{"compound": "α-alane (AlH3)", "system": "(10-10) biaxial strain, ε = +1%", "method": "DFT-PBEsol", "unit-cell edge length c [Å]": 11.86, "D_calc [g cm⁻³]": 1.553, "average nearest-neighbor distance [Å]": 1.725, "minimum first-shell distance around Al [Å]": 1.724, "maximum distance from Al to its first-shell neighbors [Å]": 1.729, "out-of-plane strain normal to (10-10) [%]": -0.163, "experiment": "unstrained AlH3 (α, R-3c): a = 4.449, c = 11.804 Å, density 1.477 g/cm³"}
{"compound": "Ga2AlAs3", "space_group": "I-4m2", "system": "+1.5% uniaxial strain along [100]", "method": "DFT-PBEsol", "unit-cell edge length c [Å]": 16.89, "D_calc [g cm⁻³]": 4.670, "average nearest-neighbor distance [Å]": 2.464, "minimum first-shell distance around Al [Å]": 2.459, "maximum distance from Al to its first-shell neighbors [Å]": 2.470, "mean lateral strain ε_lat [%]": -0.375}